Simulation summary

| formula | space group | functional | total solar absorptance of a smooth, flat surface [%] | plasmonic FOM (−Re ε/Im ε) at 800 nm | reflectance R at λ = 800 nm [%] | visible light transmittance of a film 10 nm thick [%] | variation of reflectance R with polarisation at 800 nm [points] | median-to-maximum ratio of the plasma frequencies along the three principal axes |
|---|---|---|---|---|---|---|---|---|
| monoclinic Li7Sn3 | P2_1/m, no. 11 | r2SCAN | 52 | 0.00 | 45 | 30 | 27 | 0.92 |